Calculated properties

We ran DFT-r2SCAN on Y4Mg3Fe2 (P2/m, No. 10) and found that its plasma frequency is 2.78 eV, its rms Fermi velocity is 3.12 ×10⁵ m/s, its resistivity times mean free path is 22.3 ×10⁻¹⁶ Ω m², its lowest plasma frequency is 2.34 eV, its highest plasma frequency is 3.01 eV and its resistivity times mean free path along best axis is 19.9 ×10⁻¹⁶ Ω m².